Simulation summary

Formula & Symmetry & Case & Functional & Remark & Substitution energy [eV] \\
\hline
α-PbO2-type GeO₂ & - & Co on the Ge site (CoGe), 1-in-8 replacement & DFT (PBEsol) & doubtful & 2.74 \\
Tl₄LiF₅ & I4/m & Cl on the F site (ClF) (2-fold site), 1-in-15 replacement & AM05 & doubtful: it includes the strain energy of another functional's geometry & 2.58 \\
FeTiP & P-62m & Se on the P site (SeP) (next to 3 Fe and 6 Ti), 1-in-9 replacement & r²SCAN+SOC & - & 1.58 \\
Ti2TaNbC4 & I4/mmm & Si substituting for C (next to 2 Nb, 2 Ta and 2 Ti), 1 in 16 & r²SCAN+rVV10+SOC & - & 4.12 \\
OsCoF₆ & R-3 & Au on the Co site (AuCo), 1-in-4 replacement & r²SCAN+rVV10 & doubtful: the run may have ended in a false, metastable or unconverged electronic or spin state & 3.38 \\
B11 AuTi & - & In on the Ti site (InTi), 1-in-16 replacement & r2SCAN meta-GGA & - & 0.91 \\
Bi₄BaO₆Cl₂ & I4/mmm & Br on the Cl site (BrCl), 1-in-4 replacement & rVV10 & - & 0.27 \\
Ti₃S₅Te & P3m1 & P on the Te site (PTe), 1-in-4 replacement & vdW-DF-cx & doubtful: it includes the strain energy of another functional's geometry & 0.52 \\
AlZn₄Au₃Sr₂ & C222 & Ag on the Au site (AgAu) (5-fold site), 1-in-9 replacement & optB88-vdW & doubtful: it includes the strain energy of another functional's geometry & 0.95 \\
chalcopyrite AlCuTe₂ & - & Rh on the Al site (RhAl), 1-in-8 replacement & r2SCAN meta-GGA & doubtful & 1.62 \\
AlGa₄Rh & I4/mcm & Sn on the Al site (SnAl), 1-in-4 replacement & MACE-MPA-0 (machine-learned potential) & - & 0.97 \\
AlTi₃ & P6₃/mmc & Pb on the Ti site (PbTi), 1-in-18 replacement & SG4 & - & 0.81 \\
AgCr₂S₄ & I4₁/amd & Hg on the Ag site (HgAg), 1-in-4 replacement & r2SCAN meta-GGA & - & -0.36 \\
CaAlB3O7 & Cmme & Cd substituting for Al, 1 in 4 & optB88-vdW & doubtful: it includes the strain energy of another functional's geometry & 7.80 \\
Mn₄VHf & F-43m & Ta on the Hf site (Ta_Hf), 1-in-4 replacement & DFT-LDA & doubtful: it includes the strain energy of another functional's geometry & -0.07 \\
Au2InAl3 & P-4m2 & Mg substituting for In, 1 in 4 & r2SCAN meta-GGA & - & -0.47 \\
Hf6RhSn2 & P-62m & Nb substituting for Hf (13-fold site), 1 in 18 & MACE-MPA-0 (machine-learned potential) & - & 0.52 \\
AuPt₂Sc₃ & P4/mmm & Cu on the Pt site (CuPt), 1-in-8 replacement & HSE06 hybrid DFT & - & 1.92 \\
2H-NbS₂ & - & Gd on the Nb site (GdNb), 1-in-8 replacement & r²SCAN+D3(BJ) & doubtful: it includes the strain energy of another functional's geometry & -0.03 \\
Ge & P4₃2₁2 & substitutional Ag atom (AgGe) (site 1 of 2), 1-in-48 replacement & r2SCAN meta-GGA & - & 1.94 \\
ZrIrGa5 & P4/mmm & Li substituting for Ga (12-fold site), 1 in 20 & r2SCAN meta-GGA & doubtful & -0.43 \\
Ga₃In₂Sb₅ & F222 & Sn on the Sb site (SnSb) (next to 4 Ga and 2 Sb), 1-in-15 replacement & DFT (PBEsol) & - & -0.01 \\
Ca2RhIr3Sn4 & C222 & Pb substituting for Sn (site 2 of 3), 1 in 12 & DFT-LDA & doubtful: it includes the strain energy of another functional's geometry & 1.12 \\
ZnCdS₂ & Cm & Bi on the Cd site (BiCd) (site 1 of 2), 1-in-8 replacement & HSE06 hybrid DFT & doubtful: it includes the strain energy of another functional's geometry & 2.71 \\
L21 AlCo₂Ta & - & Hg on the Al site (HgAl), 1-in-8 replacement & HSE06 hybrid DFT & doubtful: it includes the strain energy of another functional's geometry & 3.01 \\
L12 GaFe₃ & - & Cu on the Ga site (CuGa), 1-in-8 replacement & DFT (PBEsol) & - & 1.17 \\
TiBa₂O₄ & P2₁/c & Si on the Ti site (SiTi), 1-in-4 replacement & r2SCAN meta-GGA & - & 0.37 \\
HgRb₂GeSe₄ & I-4 & Ra on the Rb site (RaRb) (8-fold site), 1-in-8 replacement & MS0 & - & -0.81 \\
Al₃ZnCa₃Ge₂ & P31m & As on the Ge site (AsGe), 1-in-6 replacement & DFT-LDA & doubtful: it includes the strain energy of another functional's geometry & -0.63 \\
Ag₂Rb₂GeS₄ & C2/c & Na on the Ag site (NaAg) (site 1 of 2), 1-in-8 replacement & optB88-vdW & doubtful: it includes the strain energy of another functional's geometry & -1.62 \\
Nb₃TiB₄ & Pmm2 & S on the B site (SB) (site 4 of 4), 1-in-16 replacement & DFT (PBEsol) & - & 0.21 \\
Ga₂InTeSe₂ & P3m1 & Bi on the Te site (BiTe) (site 2 of 2), 1-in-8 replacement & PET-OMat-S+D3(BJ) (machine-learned potential) & - & 1.30 \\